| crystal | case | method | remark | WF of the uncoated surface [eV] |
|---|---|---|---|---|
| pristine (111) facet of Al | ordered monolayer of the thiol C11H24OS (R-SH → RS* + ½ H2, R = 11-hydroxyundecyl), areal density 4.15 nm⁻², 2-molecule supercell | r2SCAN+rVV10 on rev-vdW-DF2 geometries | not checked against measurements | 4.15 |
| pristine (111) facet of Ir | ordered monolayer of the sulfonic acid C12H26O3S (R-SO3H → RSO3* + ½ H2, R = dodecyl), areal density 5.24 nm⁻², 1-molecule supercell | optB88-vdW on rev-vdW-DF2 geometries | not checked against measurements; noisy by about 0.05 eV | 5.77 |